Computed values

DFT-r2SCAN run on amorphous In-Ga-Zn oxide (In:Ga:Zn = 2:2:1), O atom (bonded to 2 In and 1 Zn; 3.55 Å from the defect) at interstitial H (charge +1; as a hydroxyl; nearest metals Zn at 2.5 Å, Zn at 2.6 Å, Ga at 2.7 Å, In at 2.7 Å and In at 2.9 Å) (remark: not checked against measurements; a learned potential made the glass; without the cell's charged background, about 0.2 eV higher per unit of positive charge; with the core hole its sign may differ) finished: initial-state O 1s binding-energy shift (relative to its element's mean in the defect-free film) = -0.41 eV, initial-state O 1s binding-energy shift (relative to the same atom without the defect) = 0.24 eV